Calculated properties

[r2SCAN on r2SCAN+rVV10 geometries] monoclinic HfO2(-111) hydroxylated to 2.3 bridged and 2.3 terminal OH groups/nm², Hf atom (in C4H11HfN2; bonded to 2 N and C, and to 2 O of the surface) of the adsorbed product of the step O-Hf(NMe2)3* → O-Hf(NMe2)(NMeCH2)* + HNMe2 (earlier: Hf(NMe2)4 binds at O-H and loses NMe2 as HNMe2), coverage 0.76 × 10¹⁴ cm⁻² (remark: the product may have lower forms): ground-state QTAIM charge of Hf = 2.28 e, Bader atomic charge q(Hf) in the core-hole final state, hole charge counted = 2.29 e, adsorbate's uptake of Bader electrons in response to core ionisation (overstates the charge transfer) = 0.43
[r2SCAN+rVV10] a shorted capacitor of polar (Pca21) Hf0.5Zr0.5O2 (001) between N-ended TaN(111) electrodes, 8 cation planes thick, ordered alloy, rock-salt TaN strained to fit the film, abrupt single-domain model, polarization counted from cubic fluorite, polarity named as it started, at the interface that the polarization points away from (remark: not checked against measurements; the film didn't stay uniform, so its phase and any polarization are only the starting ones; an electrode reconstructed; the film reconstructed here): d(outermost film cations–first electrode plane) = 3.88 Å, first-layer buckling of the electrode = 0.20 Å, Bader charge summed over the near half of the electrode, per interface area = 3.26 e/nm², mean O Bader charge (outermost O sites of the film) = -1.26 e, signed distance from the film's outermost cation plane to its outermost oxygen atom (outward positive) = 1.63 Å
[RPBE//r2SCAN+rVV10] hydroxylated α-Al2O3(0001) surface (15.3 bridging OH nm⁻²), reaction O-H* + O-WCl4* → (O)2WCl3* + HCl (later ligand exchange; following O-H* + WCl5 → O-WCl4* + HCl; the grafted W is bonded to one O of the surface), 1.37 nm² surface cell (remark: r2SCAN+rVV10 missed its lab check on barriers): E_act = 1.05 eV, reverse barrier from the adsorbed products = 0.69 eV
[r2SCAN] ZnO (P63mc) with Mo on 2.08% of the Zn sites (8.8×10²⁰ cm⁻³), periodic array of neutral dopants, at the undoped r2SCAN lattice, no spin-orbit coupling (remark: the same calculation in HSE06 missed its lab check): calculated band-gap change ΔEg for jellium electron doping of the pure host to the same carrier concentration = -0.037 eV, optical gap widening in a charged cell of the undoped host with as many extra electrons and a uniform positive background = 1.621 eV, electron optical mass in the jellium-doped pure host at equal carrier density = 0.522 m₀, unscreened plasma energy ħω_p of the undoped host at the same electron density in jellium = 2.16 eV
[harmonic transition-state theory on rev-vdW-DF2] decomposition of surface-bound Rh(CH2CHCH2) to Rh* and CH2CHCH2* on Al/Rh-terminated RhAl (110) (remark: this method missed its lab check on barriers; DFT didn't follow the whole path): log10 of the forward rate constant in s⁻¹ at 200 °C = 2.6, log10 of the forward rate constant in s⁻¹ at 300 °C = 4.4, log10 of the forward rate constant in s⁻¹ at 400 °C = 5.7, log10(k_rev/s⁻¹) at 300 °C, per site at unit coverages = 6.9
[binary-encounter-Bethe (BEB) theory on Hartree-Fock orbitals with an ωB97M-V threshold] gaseous TiF2(NMe2), name: (dimethylamido)difluorotitanium (remark: not checked against measurements; Hartree-Fock's electronic state may differ from DFT's): total ionisation cross section σ_ion for 50 eV electrons = 10.6 Å², total ionisation cross section σ_ion for 70 eV electrons = 11.9 Å², total ionisation cross section σ_ion for 100 eV electrons = 12.1 Å², total ionisation cross section σ_ion for 200 eV electrons = 10.3 Å², total ionisation cross section σ_ion for 500 eV electrons = 6.46 Å², total ionisation cross section σ_ion for 1000 eV electrons = 4.02 Å²
[r2SCAN on r2SCAN+rVV10 geometries] Si4O5N2 glass, one triplet O2 molecule, bottleneck in one amorphous cell, ringed by 7 Si, 3 N and 4 O atoms, centred 2.1 Å from the closest atom of the unperturbed matrix, shortest contact d(O–O) = 2.40 Å (remark: not checked against measurements; a learned potential made the glass; the search can miss sites where the gas takes an electron or reacts): permeation activation energy EP (maximum along the most favorable pathway through the glass, measured from the free gas) = 1.96 eV, diffusion barrier (highest point on the lowest-barrier path through the glass, relative to the lowest-energy site) = 1.92 eV
[scalar-relativistic CCSD(T)] single gas-phase pair of neutral F and Sb atoms, lowest-energy state found, with respect to the isolated atoms (remark: not checked against measurements): interaction energy at a separation of 1.8 Å = -3.851 eV
[DD-r2SCAN] diamond cubic silicon (Fd-3m, no. 227), N_Si–Sn_Si pair, lowest-energy configuration for each charge state: lowest principal elastic dipole moment at charge 0 (positive sign: defect expands the lattice) = -11.1 eV, middle principal value of the elastic dipole tensor Pij at q = 0 (positive = expands the crystal) = -11.1 eV, largest eigenvalue of the defect force-dipole tensor at charge 0 (positive when the defect expands the lattice) = 0.9 eV
[r2SCAN] wurtzite AlN with Y on 8.33% of the cation sites, with the dopants filling whole columns along c, stress-free, Al44Y4N48 cell (remark: not checked against measurements): lattice parameter a = 3.165 Å, c-axis lattice constant = 5.035 Å
[r2SCAN + T-matrix and Boltzmann transport] rhombohedral ZnInGaO4 (indium gallium zinc oxide) (R3m, no. 160), vanadium substitutional on In, ordered structure, charge state +2, phonon-carrier scattering neglected, defect concentration 1×10²⁰ cm⁻³, directionally averaged (remark: this method missed its lab check on dopants that give free carriers; the defect's scattering is probably a little low; the change in the bonds probably reaches beyond the atoms calculated; the real, disordered material conducts heat much less well): thermal conductivity (lattice part, 200 K) = 29.3 W/m·K, thermal conductivity (lattice part, 400 K) = 13.9 W/m·K, thermal conductivity (lattice part, 600 K) = 9.33 W/m·K
[r2SCAN+rVV10] bilayer of WSSe (Se-W-S from the bottom) on MoSSe (S-Mo-Se from the bottom) in AbA BcB stacking, sites labeled bottom to top, uppercase for anions and lowercase for cations, strained to the same lattice parameter (remark: not checked against measurements): absolute Γ-point VBM position (referenced to the vacuum above) = -5.911 eV, contribution of layer 1 from the bottom to the valence band maximum = 28 %, contribution of layer 2 from the bottom to the valence band maximum = 72 %, E_CBM(K) − E_vac (top side) = -4.552 eV, proportion of the conduction-band-edge state localised in layer 1 from the bottom = 100 %, proportion of the conduction-band-edge state localised in layer 2 from the bottom = 0.00 %
[LAK on r2SCAN geometries] a-In–Ga–Zn–O with cation ratio In:Ga:Zn = 1:1:4, O atom (bonded to 1 Ga and 2 Zn; 3.66 Å from the defect) at interstitial H (charge -1; as a hydroxyl; nearest metals Ga at 2.5 Å, Zn at 2.7 Å, In at 2.8 Å, Ga at 3.4 Å and Zn at 3.6 Å) (remark: such values missed their lab check; a learned potential made the glass; metals trap two of the electrons, and in HSE06 such forms are almost never as stable as charge +1; includes a lasting rearrangement of the glass): nuclear quadrupole coupling constant C_Q of ¹⁷O = 4.89 MHz
[r2SCAN on HSE06 geometries] alpha-quartz SiO2 (P3221), Ga on Si's site next to N on O's site, charge -1, spin 1/2, about C1 symmetry, nucleus: Ga with 3 O at 1.81 Å and 1 N at 1.87 Å, part of the defect, 1.87 Å from the atom with the most spin (remark: the isotropic part lacks core polarization; in a test radical the isotropic part was over 25% off the all-electron value): gallium-69 contact hyperfine constant = -140 MHz, axial hyperfine coupling constant b of ⁶⁹Ga (with A∥ = a + 2b) = 4.25 MHz
[RPBE on r2SCAN geometries] cubic Pb (lead) (Fm-3m, no. 225), intrinsic stacking fault (ISF) on (111): fault energy per unit area = 47.0 mJ/m²
[r2SCAN+rVV10 + SOC] a vacancy of Se beside a vacancy of Se in the same plane in free-standing monolayer 1T-PtSe2 (remark: such values missed their lab check): (-1/-2) charge transition level above the VBM = 2.00 eV, (-1/-2) charge transition level below the CBM = -0.60 eV, (-1/-2) charge transition level relative to the vacuum level = -3.75 eV